Simulation summary

reaction SiHCH3* → CH3* + SiH* on Si/Ti-terminated C54-TiSi2(131) (axes a < b < c)
functional: rev-vdW-DF2
C-Si distance in the transition state (breaking bond): 3.92 Å
magnitude of the transition state's imaginary frequency (rigid slab): 47 cm-1
net Bader charge on the adsorbate in the transition state: -0.73 e
zero-point correction to the forward barrier: -0.07 eV